DFT results

## triclinic AgC3N2H6S (P-1, triclinic)
r2SCAN+rVV10 results
elastic constant C45: 1.6 GPa
elastic constant C46: -0.5 GPa
elastic constant C56: 2.4 GPa

## tetragonal AlCu7La2 (P-4m2, tetragonal)
r²SCAN results
ρλ product along the least favorable axis: 28.0 ×10⁻¹⁶ Ω m²

## monoclinic Sn2InBaBr8 (P2/m, monoclinic)
r2SCAN+rVV10 results
volume per atom: 35.7 Å^3/atom

## tetragonal RuMnTa2 (P4/mmm, tetragonal)
r²SCAN results
mean imaginary dielectric constant ε₂ due to interband transitions at wavelengths of 800 to 2500 nm: 24

## K2PuO3 (C2/m)
r²SCAN results
on-site magnetic moment m_Pu: 3.62 μ_B

## monoclinic HgLiCsCl4 (P2_1/m, monoclinic)
r2SCAN+rVV10 results
Cs 5p PDOS per atom integrated over occupied states: 6.0
occupied Cs 5p band center relative to the valence band maximum: -6.16 eV
Hg 5d PDOS per atom integrated over occupied states: 10
occupied Hg 5d band center relative to the valence band maximum: -5.25 eV
Cl 3p PDOS per atom integrated over occupied states: 5.7
occupied Cl 3p band center relative to the valence band maximum: -1.30 eV

## Nb2Mn21C6 (Fm-3m)
r²SCAN results
Js: 0.48 T
P(EF): 16 %

## tetragonal VMnMg14O16 (P4/mmm, tetragonal)
r2SCAN+U results
B/G: 1.32
vl: 9.36 km/s
shear sound velocity: 5.75 km/s
Debye velocity: 6.34 km/s
Debye temperature (ΘD): 892 K
minimum phonon thermal conductivity: 2.6 W m⁻¹ K⁻¹

## orthorhombic potassium magnesium chloride
r²SCAN results
energy spacing of the two uppermost valence bands: 0.00 eV

## orthorhombic UInAgTe3 (Cmcm, orthorhombic)
r2SCAN+rVV10 results
formation energy: -0.59 eV atom⁻¹

## tetragonal CuRbBr3 (I4/mmm, tetragonal)
HSE results
computed minimum direct band gap: 0.20 eV
computed energy gap including spin-orbit interaction: 0.09 eV
computed smallest direct gap including spin–orbit coupling (SOC): 0.21 eV

## monoclinic Pd2Nb3Ta3 (C2/m, monoclinic)
r²SCAN results
optical dielectric constant (real part, 633 nm): -8.4
optical dielectric constant (imaginary part, 633 nm): 29